Simulation summary

When the reaction SiH2* → SiH* + H* (further dissociation; following SiH4 → SiH3* + H* and then SiH3* → SiH2* + H*; the grafted Si is bonded to three Ru of the surface) on bare Ru(0001) surface (1.01 nm² cell) is calculated with r2SCAN+rVV10 (remark: a ligand had already left the adsorbed group, unlike in the equation; the saddle may be that of another motion; the starting fragment isn't quite the equation's), the net Bader charge of the reacting Ru atom at the saddle point is -0.07 e, the net Bader charge of the reacting Si atom at the saddle point is 0.79 e and the net Bader charge of the reacting H atom at the saddle point is -0.33 e.